Computed values

hydroxylated α-Al₂O₃(0001) surface with 15.3 bridging OH groups per nm², surface Al atom (bonded to 5 O; 1.3 Å below the adsorbate-free surface's top heavy atom) beside the adsorbed product of the step OH* + MeSO3H → O3SMe* + H2O, at a coverage of 0.73/nm²
functional: HSE06 ΔSCF on r2SCAN+rVV10 geometries
remark: its lab check passed, but had no case like this; the product may have lower forms
Al 2p3/2 BE shift from the substrate signal: 0.55 eV

pristine AlN(101̄0), surface Al atom (bonded to 3 N, and to Cl of the adsorbate; 0.1 Å above the adsorbate-free surface's top heavy atom) beside reacted BCl3 (split into BCl2 (on Al and N) and Cl (on Al)), at a coverage of 1.08/nm²
functional: PBEsol ΔSCF on r2SCAN+rVV10 geometries
remark: its lab check passed, but had no case like this; other products may be lower
Al 2p3/2 BE shift from the substrate signal: 0.14 eV

pristine RuAl(110), surface Al atom (bonded to 6 Ru and Al, and to F of the adsorbate; 0.1 Å above the adsorbate-free surface's top heavy atom) beside reacted WF6 (split into F4W (on Al and Ru) and 2 × F (on Al and Ru)), at a coverage of 1.00/nm²
functional: RPBE ΔSCF on r2SCAN+rVV10 geometries
remark: its lab check passed, but had no case like this; other products may be lower
Al 2p3/2 BE shift from the substrate signal: 0.80 eV

pristine NiAl(110), surface Al atom (bonded to 6 Ni and 4 Al, and to Cl of the adsorbate; 0.1 Å above the adsorbate-free surface's top heavy atom; one of 3 alike) beside reacted GeCl4 (split into Cl3Ge (on Al and Ni) and Cl (on Al and Ni)), at a coverage of 1.08/nm²
functional: r2SCAN ΔSCF on r2SCAN+rVV10 geometries
remark: its lab check passed, but had no case like this; other products may be lower
Al 2p3/2 BE shift from the substrate signal: 0.40 eV
initial-state Al 2p3/2 chemical shift referenced to the substrate signal: 0.62 eV
Al 2p3/2 XPS shift due to final-state effects, measured from the substrate's own peak: -0.22 eV